First-principles data

Ir on the Pt site (IrPt) (site 5 of 6) in Pt$_{6}$Pd$_{4}$Si$_{5}$ (C2) (1-in-12 replacement) was studied in BEEF-vdW (remark: doubtful: it includes the strain energy of another functional's geometry), where its substitutional energy equals -0.1 eV. Within HSE06 hybrid DFT, Lu substituting for Ca (site 1 of 2) in NaCa2AgBr6 (R3) (1 in 6) (remark: doubtful: it includes the strain energy of another functional's geometry) is found to have a substitutional energy of 2.2 eV. In on the Ga site (InGa) (8-fold site) in MgCo$_{4}$Ga$_{3}$ (R$\bar{3}$m) (1-in-12 replacement) was studied in DFT (PBEsol) (remark: doubtful: two programs disagree under PBEsol), where its substitutional energy equals 1.3 eV. Pb on the Bi site (PbBi) (next to 1 Bi, 6 Ca and 1 Zn) in Ca$_{2}$Zn$_{2}$Bi$_{3}$ (P$\bar{1}$) (1-in-12 replacement) was studied in N12 (remark: doubtful: it includes the strain energy of another functional's geometry), where its substitutional energy equals 0.4 eV. Within DFT (PBEsol), P on the As site (PAs) in La$_{2}$Pt$_{3}$As (Fmmm) (1-in-6 replacement) is found to have a substitutional energy of -0.5 eV. Within DFT (PBEsol), Bi on the Mn site (BiMn) in thortveitite-type manganous pyrophosphate (1-in-8 replacement) (remark: not the ground state) is found to have a substitutional energy of 2.2 eV. Y on the La site (YLa) in Ba$_{3}$Mg$_{4}$La (P4/mmm) (1-in-4 replacement) was studied in SevenNet-l3i5 (machine-learned potential), where its substitutional energy equals 0.0 eV. Br on the S site (BrS) (next to 1 Cr, 2 Ga and 1 Mg) in MgCrGaS$_{4}$ (Imma) (1-in-16 replacement) was studied in r2SCAN meta-GGA, where its substitutional energy equals 0.6 eV.